First-principles data

## gaseous FeI2(CO)3, name: tricarbonyldiiodoiron
ωB97X-D3(BJ) results
remark: a ground state's spin is unsure
centre-to-ligand Fe–I distance: 2.523 Å
min. Fe-C distance (centre to ligand): 1.876 Å
maximum centre-to-ligand Fe–C distance: 2.084 Å
smallest C–Fe–C bond angle: 95 deg
largest C–Fe–C bond angle: 170 deg
smallest angle subtended at iron by its carbon and iodine neighbours: 89 deg

## gaseous FeI2(CO)3⁻, doublet, anion of: tricarbonyldiiodoiron
ωB97X-D3(BJ) results
centre-to-ligand Fe–I distance: 2.607 Å
min. Fe-C distance (centre to ligand): 1.782 Å
maximum centre-to-ligand Fe–C distance: 1.826 Å
smallest C–Fe–C bond angle: 92 deg
largest C–Fe–C bond angle: 177 deg
smallest angle subtended at iron by its carbon and iodine neighbours: 89 deg

## gaseous FeI(CO)3⁺, quintet, cation of: tricarbonyliodoiron
ωB97X-D3(BJ) results
remark: a ground state's spin is unsure
Fe–I interatomic distance: 2.422 Å
centre-to-ligand Fe–C distance: 2.145 Å
smallest C–Fe–C bond angle: 101 deg
largest C–Fe–C bond angle: 128 deg
smallest angle subtended at iron by its carbon and iodine neighbours: 102 deg
θ_max(C–Fe–I): 110 deg

## gaseous FeI⁻, quintet, anion of: iron monoiodide
ωB97X-D3(BJ) results
Fe–I interatomic distance: 2.624 Å